DFT results

Task: estimate the DD-RSH-CAM result for the P_Hf defect in m-HfO2.
Answer: nearest-neighbour P–O distance, charge state +1 1.51 Å, off-center displacement of P (charge state +1) 0.68 Å, nearest-neighbour P–O distance, charge state -1 1.63 Å and off-center displacement of P (charge state -1) 0.60 Å

Task: estimate the ωB97X-D3(BJ) result for the gas-phase reaction Si(CH3)2(N(CH3)2)2 + HOSiH2OSiH2OH → Si(CH3)2(N(CH3)2)(OSiH2OSiH2OH) + HN(CH3)2 (second reactant: a molecular model of a pair of neighbouring silanols; surface modeled: silica).
Answer: Si-O distance (new bond, first product) 1.64 Å, Mayer bond index for the Si-O bond formed in the first product 1.11, H-O distance (new bond, first product) 0.99 Å, Mayer bond index for the H-O bond formed in the first product 0.87, Hirshfeld atomic charge of the silicon at the reaction centre in the first product 0.48 e and H-N distance (new bond, second product) 1.01 Å

Q: What does r²SCAN+rVV10//rev-vdW-DF2 give for the reaction SiC* → C* + Si* on Si-terminated NbSi2(10-12) (remark: not checked against measurements)?
A: The ΔEr (each adsorbed species calculated separately) is 1.00 eV.

Q: What does HSE06 ΔSCF on r²SCAN geometries give for an O atom (neighbours Zn at 1.99 Å (which has 4 O), In at 2.14 Å (5 O), In at 2.30 Å (5 O), In at 2.39 Å (4 O); 2.97 Å from the defect) at an O vacancy (charge 0; the missing O was bonded to 3 In and 1 Zn; nearest metals Zn at 1.5 Å, In at 2.0 Å, In at 2.4 Å, In at 2.7 Å and In at 3.4 Å) in amorphous indium gallium zinc oxide with an atomic ratio of In:Ga:Zn = 3:1:2 (remark: not checked against measurements; a learned potential made the glass; includes a lasting rearrangement of the glass)?
A: The EB(O 1s) − ⟨EB(O 1s, defect-free film)⟩ is -0.50 eV.

Q: What does B2GP-PLYP-D3(BJ)//ωB97X-D3(BJ) give for gaseous LaBr (name: lanthanum monobromide) (remark: a ground state's spin is unsure)?
A: The S–T gap E_triplet − E_singlet (without ZPVE) is 0.09 eV.

Q: What does LAK on r²SCAN geometries give for an O atom (bonded to 2 In and 1 Zn; 3.60 Å from the defect) at an O vacancy (charge +2; the missing O was bonded to 3 In and 1 Ga; nearest metals Ga at 2.2 Å, In at 2.2 Å, In at 2.3 Å, In at 2.6 Å and Ga at 3.4 Å) in amorphous InGaZnO4 (a-InGaZnO4) (remark: such values missed their lab check; a learned potential made the glass)?
A: The nuclear quadrupole coupling constant C_Q of ¹⁷O is 3.47 MHz.

Q: What does CCSD(T)//ωB97X-D3(BJ) give for vapor-phase Ca(O2CH) splitting into one calcium atom and O2CH (remark: not checked against measurements)?
A: The BDE at 0 K is 4.85 eV.

Task: estimate the ωB97M-V//ωB97X-D3(BJ) result for gas-phase negative ion formation via e⁻ + RuCl2(CO) → RuCl(CO) + Cl⁻ (remark: not checked against measurements; a ground state's spin is unsure).
Answer: thermodynamic energy threshold E_thr at 0 K -0.18 eV

Q: What does rev-vdW-DF2 give for the elementary step Si(CH3)(CHCH2)* → SiCHCH2* + CH3* on θ-CuAl2(001) with Al termination?
A: The silicon-carbon distance in the activated complex (bond being broken) is 2.49 Å, the ν‡ (magnitude of the imaginary frequency, fixed slab) is 183 1/cm, the total net Bader charge of the adsorbed species in the TS geometry is -2.30 e and the zero-point energy correction to the forward activation energy is -0.05 eV.

Q: What does r²SCAN+rVV10 give for polar orthorhombic (Pca21) Hf0.5Zr0.5O2 with Gd on 6.25% of the cation sites and compensating vacancies on 1.56% of the O sites ((001) film at +2% biaxial strain, one quasi-random Hf15Zr15Gd2O63 cell) (remark: not checked against measurements)?
A: The unit-cell dimension a is 5.374 Å, the lattice constant b is 5.159 Å and the c-axis lattice parameter is 5.036 Å.

Q: What does harmonic transition-state theory on r²SCAN+rVV10//rev-vdW-DF2 give for the reaction COH* → OH* + C* on Al-terminated RuAl(100) (remark: the same calculation in rev-vdW-DF2 missed its lab check on barriers)?
A: The log10 k_fwd (s⁻¹) at 200 °C is 12.7, the log10 k_fwd (s⁻¹) at 300 °C is 12.7, the log10 k_fwd (s⁻¹) at 400 °C is 12.8 and the 300 °C reverse rate constant per site at unit coverages, log10(k/s⁻¹) is -0.1.

Q: What does detailed balance with unit sticking on optB88-vdW//rev-vdW-DF2 give for SiF4* on Si-terminated PtSi(011) (setting with b < a < c) (remark: the same calculation in rev-vdW-DF2 missed its lab check on binding energies)?
A: The log10 of the rate constant for desorption in s⁻¹ at 200 °C is 12.1, the log10 of the rate constant for desorption in s⁻¹ at 300 °C is 12.5 and the log10 of the rate constant for desorption in s⁻¹ at 400 °C is 12.7.

Task: estimate the HSE06 ΔSCF result for an O atom (bonded to 2 Zn at 1.87 to 1.96 Å and 1 In at 2.07 Å; 1.7 Å from the defect's centre; at the interface) at interstitial H (charge +1; 1.7 Å into the amorphous HfO2 from the interface) in a stack of a-HfO2 on a-InGaZnO4 (remark: atoms' shifts narrowly missed their lab check; one small model of the interface).
Answer: O 1s binding energy shift with respect to the same atom without the defect 0.53 eV

Task: estimate the harmonic transition-state theory on RPBE//rev-vdW-DF2 result for the reaction AlH3* → AlH2* + H* on Mo(110).
Answer: log10 k_fwd (s⁻¹) at 200 °C 8.5, log10 k_fwd (s⁻¹) at 300 °C 9.2, log10 k_fwd (s⁻¹) at 400 °C 9.7, 300 °C reverse rate constant per site at unit coverages, log10(k/s⁻¹) 6.7 and reactive sticking coefficient at 300 °C (log10) 0.0

Q: What does harmonic transition-state theory on optB88-vdW//rev-vdW-DF2 give for the reaction cyclo[C(C)CCC(CC)CHCH]* → cyclo[C(C)CCC(C)CHCH]* + C* on Ru(10-15) (remark: the same calculation in rev-vdW-DF2 missed its lab check on barriers)?
A: The log10 k_fwd (s⁻¹) at 200 °C is -4.7, the log10 k_fwd (s⁻¹) at 300 °C is -1.6, the log10 k_fwd (s⁻¹) at 400 °C is 0.6 and the 300 °C reverse rate constant per site at unit coverages, log10(k/s⁻¹) is 0.4.

Q: What does HSE06 give for an extra O atom on the surface of free-standing puckered monolayer SnSe (remark: the same atoms are lower as another defect; one charge is never the lowest in HSE06 (negative U); such values missed their lab check)?
A: The acceptor ionization energy (0/−1) is 1.30 eV, the E_CBM - E(0/−1) is 0.30 eV and the vacuum-aligned ε(0/-1) is -3.47 eV.

Q: What does ωB97X-D3(BJ) give for gaseous Hf(SiH3)Cl3⁺ (doublet, cation of: trichloro(silyl)hafnium)?
A: The Hf Hirshfeld charge is 0.77 e, the Hirshfeld partial charge on the silyl ligand is 0.44 e, the partial charge per Cl atom (Hirshfeld) is -0.07 e, the net Hirshfeld spin population at the Hf site is 0.39, the net spin on the silyl (SiH₃) ligand in the Hirshfeld scheme is 0.60 and the Hirshfeld spin on each Cl is 0.01.

Q: What does RPBE + harmonic transition-state theory on rescaled rev-vdW-DF2 geometries and vibrations give for O out-diffusion at Si-terminated Mo3Si(110) (oxygen overlayer of 4.4 atoms/nm² (3 per cell), most loosely bound atom migrating from its most stable interstitial site in the top 2.15 Å to its most stable adsorption site, others left adsorbed) (remark: not checked against measurements; a host atom moved far off its site; the saddle leads to a state with a displaced host atom)?
A: The log₁₀ k (T = 200 °C, k in s⁻¹) is 12.6, the log₁₀ k (T = 300 °C, k in s⁻¹) is 12.6 and the log₁₀ k (T = 400 °C, k in s⁻¹) is 12.7.

Task: estimate the r²SCAN with semicore states result for an O atom (bonded to 3 In at 2.07 to 2.21 Å) in amorphous oxide of In and Ga in the atomic ratio 2:1 (defect-free, melt-quenched sample 1) (remark: such values missed their lab check; a learned potential made the glass).
Answer: nuclear quadrupole coupling constant C_Q of ¹⁷O 3.89 MHz

Q: What does LAK give for LaPdCd2 [Cmcm] (after r2SCAN structural relaxation, unit cell with a < c < b)?
A: The average Fermi velocity is 5.38 ×10⁵ m/s.

Q: What does harmonic transition-state theory on RPBE//rev-vdW-DF2 give for CH2N(ads) → CH2(ads) + N(ads) on the Ni(111) surface?
A: The log10 k_fwd (s⁻¹) at 200 °C is -2.4, the log10 k_fwd (s⁻¹) at 300 °C is 0.3, the log10 k_fwd (s⁻¹) at 400 °C is 2.2 and the 300 °C reverse rate constant per site at unit coverages, log10(k/s⁻¹) is 3.2.

Task: estimate the HSE06 + transition-state theory with r²SCAN prefactors result for O-site vacancy in amorphous quaternary In–Ga–Zn–O, In:Ga:Zn = 4:1:1 (model 3 (174 atoms/cell)) (remark: a learned potential made the glass; not checked against measurements).
Answer: activation energy of the defect's diffusivity at charge +2, 100 to 400 °C 1.00 eV and log10 of the frequency factor D0 for diffusion in cm²/s, charge +2, 100–400 °C -2.3

Q: What does harmonic transition-state theory on r²SCAN+rVV10//rev-vdW-DF2 give for the reaction Ir(EtCp)* → Ir(cyclo[C(CHCH3)CHCHCHCH])* + H* on Si-terminated IrSi(011) (axes b < a < c) (remark: the same calculation in rev-vdW-DF2 missed its lab check on barriers; the barrier may be too low, as DFT didn't follow the whole path)?
A: The log10 k_fwd (s⁻¹) at 200 °C is 3.2, the log10 k_fwd (s⁻¹) at 300 °C is 4.9, the log10 k_fwd (s⁻¹) at 400 °C is 6.1 and the 300 °C reverse rate constant per site at unit coverages, log10(k/s⁻¹) is 1.9.

Task: estimate the PBEsol + non-self-consistent spin-orbit coupling on rescaled r²SCAN geometries result for a freestanding 0.67 nm (111) film of Ir [Fm-3m] (3 atomic planes, ordered array of 7.8 H adatoms per nm² on the upper surface, at 300 K, current flow in the [1-21] direction) (remark: not checked against measurements).
Answer: ballistic conductance per unit width 13.0 G₀/nm, area-normalized ballistic conductance 1.52 ×10¹⁵ S/m², bulk-normalized ballistic conductance per area 0.793, conductivity relative to bulk at the same constant relaxation time 0.565 and ballistic conductance normalized to the clean-film value in the same crystallographic direction 0.769